r2SCAN predicts that TaRuO4 (Pmmm) has a volume of 11.2 Å³/atom.
r2SCAN predicts that a Ba-on-K substitution (BaK) (10-fold site) in HgK4P2 (R-3m, No. 166) (1 in 16) (remark: doubtful) has a lattice constant c of 27.07 Å.
PBEsol gives a Si-on-Al substitution (SiAl) (next to 8 Al and 4 Ga) in Al3Ga (Cmmm, No. 65) (1 in 24) a density of states within about 0.4 eV of the Fermi level of 0.393 states/eV per atom.
r2SCAN+rVV10 gives neutral S on the W site (SW) (next to 3 S and 3 Se) in W2Nb2S5Se3 (P3m1, No. 156) (36-atom cell, from the pure elements) (remark: doubtful: it includes the strain energy of another functional's geometry) a formation energy of 5.78 eV.